| Crystal | Case | Functional | Remark | Result |
|---|---|---|---|---|
| dried a-SiO$_2$ slab with a free OH coverage of 1.4 nm⁻² and strained Si exposed at the surface | surface O atom (bonded to H and Si, and to B of the adsorbate; 0.3 Å below the adsorbate-free surface's top heavy atom) beside intact adsorbed BCl3, adsorbed at a surface density of 0.69 × 10¹⁴ per cm² | r2SCAN ΔSCF on r2SCAN+rVV10 geometries | its lab check passed, but had no case like this; one small patch, and a learned potential made the glass; the surface is metastable, as it has a lower form; at best metastable, as a reacted form is lower | core-level O 1s binding energy (from the vacuum level of the adsorbate-free surface, calibrated to one measured line) 540.43 eV; core-level O 1s binding-energy shift (relative to the substrate's own line) 2.27 eV; initial-state part of the O 1s shift (relative to the substrate's own line) 2.04 eV; final-state (screening) part of the O 1s shift (relative to the substrate's own line) 0.23 eV |
| amorphous HfO$_2$ sandwiched between Ti$_3$AlC(001) electrodes | O atom (bonded to 1 Al at 1.85 Å and 2 Hf at 2.03 to 2.73 Å; 2.0 Å into the amorphous HfO2 from the electrode's outer plane) in a stack | LAK ΔSCF on r2SCAN geometries | atoms' shifts narrowly missed their lab check; one small model of the interface; the stack's own moments are left out; the oxide's binding energies are probably too high | core-level O 1s binding energy (from the Fermi level, calibrated to one measured line) 530.17 eV |
| hydroxylated m-HfO$_2$($\bar{1}$11) with terminal and bridging OH coverages of 2.3 and 2.3 nm⁻² | surface O atom (bonded to H and Hf, and to Ta of the adsorbate; 0.1 Å above the adsorbate-free surface's top heavy atom) beside intact adsorbed Ta(NMe2)5, adsorbed at a surface density of 0.76 × 10¹⁴ per cm² | r2SCAN ΔSCF on r2SCAN+rVV10 geometries | its lab check passed, but had no case like this; at best metastable, as a reacted form is lower | core-level O 1s binding energy (from the vacuum level of the adsorbate-free surface, calibrated to one measured line) 535.94 eV; core-level O 1s binding-energy shift (relative to the substrate's own line) 0.74 eV; initial-state part of the O 1s shift (relative to the substrate's own line) 0.09 eV; final-state (screening) part of the O 1s shift (relative to the substrate's own line) 0.65 eV |
| OH-terminated amorphous Al$_2$O$_3$ (7.2 OH nm⁻²) | surface O atom (bonded to H and Al, and to Ga of the adsorbate; 0.6 Å below the adsorbate-free surface's top heavy atom) beside intact adsorbed GaEt3, adsorbed at a surface density of 0.90 × 10¹⁴ per cm² | r2SCAN ΔSCF on r2SCAN+rVV10 geometries | its lab check passed, but had no case like this; one small patch, and a learned potential made the glass; the surface is metastable, as it has a lower form | core-level O 1s binding energy (from the vacuum level of the adsorbate-free surface, calibrated to one measured line) 536.99 eV; core-level O 1s binding-energy shift (relative to the substrate's own line) 0.96 eV; initial-state part of the O 1s shift (relative to the substrate's own line) 0.44 eV; final-state (screening) part of the O 1s shift (relative to the substrate's own line) 0.52 eV |